The ruthenium interstitial in diamond cubic silicon (charge -1, spin 1/2, about D2d symmetry, nucleus: Si with 4 Si at 2.35 to 2.36 Å, 4.51 Å from the atom with the most spin, mean of 8 alike) was studied in r2SCAN on HSE06 geometries, where its Voronoi atomic spin population ρ equals 0.011 electrons. Silicon-site iron in β-silicon nitride (charge +1, spin 5/2, about Cs symmetry, nucleus: Si with 4 N at 1.72 to 1.74 Å, 3.03 Å from the atom with the most spin, mean of 4 alike) was studied in PBEsol on HSE06 geometries (remark: a state with opposed spins is lower; not HSE06's ground state; not a gapped ground state in this method), where its Voronoi atomic spin population ρ equals 0.020 electrons. Oxygen-site nitrogen adjacent to hafnium-site aluminum in baddeleyite-type hafnium oxide (charge +1, spin 1/2, on the O site with 3 Hf at a mean 2.08 Å, about C1 symmetry, nucleus: Hf with 7 O at 2.03 to 2.27 Å, 4.38 Å from the atom with the most spin) was studied in HSE06 (remark: this charge is never the stable one), where its Voronoi atomic spin population ρ equals 0.002 electrons and its integrated d spin density inside the atomic PAW sphere equals 0.002 electrons. Within HSE06, a vacancy of Si next to interstitial H in α-quartz SiO2 (P3221) (charge -2, spin 1/2, about C1 symmetry, nucleus: Si with 4 O at 1.58 to 1.64 Å, 3.71 Å from the atom with the most spin) is found to have a Voronoi atomic spin population ρ of 0.006 electrons, a spin-up minus spin-down s occupation in the atom's PAW sphere of 0.002 electrons, a l = 1 component of the spin population in the atom's PAW sphere of 0.003 electrons and an integrated d spin density inside the atomic PAW sphere of 0.002 electrons. Within r2SCAN on HSE06 geometries, the hydrogen interstitial in β-silicon carbide (3C polytype, charge 0, spin 1/2, about Cs symmetry, nucleus: C with 4 Si at 1.87 to 1.89 Å, 4.42 Å from the atom with the most spin, mean of 3 alike) (remark: this charge is never the stable one; the cell is far too small for this state) is found to have a Voronoi atomic spin population ρ of 0.008 electrons.